Computed values

Within DFT (PBEsol), monoclinic GaNaSiGeO6 in C2 is found to have an energy of mixing from NaGaSi2O6 and NaGaGe2O6 in the C2/c structure of 3.635 meV/atom.